DFT results

When ZrIn$_3$ in I4/mmm ((001)-plane biaxial strain: -1.2%) is calculated with r2SCAN, the density of electronic states g(E) within roughly 0.2 eV on either side of the Fermi level is 0.306 states/eV per atom, the average Fermi velocity is 7.289 10⁵ m/s, the total energy per atom referenced to zero strain is 4.057 meV atom⁻¹ and the average in-plane stress (tensile positive) is -2.545 GPa.
We ran PBEsol on ZrMo2NbN4 in P4/mmm and found that its density of electronic states g(E) within roughly 0.2 eV on either side of the Fermi level is 0.633 states/eV per atom, its Hill-averaged shear modulus G$_H$ is 88.25 GPa, its isotropic Young's modulus in the Voigt–Reuss–Hill (VRH) scheme is 242.7 GPa, its C11 is 465.7 GPa, its C12 is 365.5 GPa and its C13 is 140.3 GPa.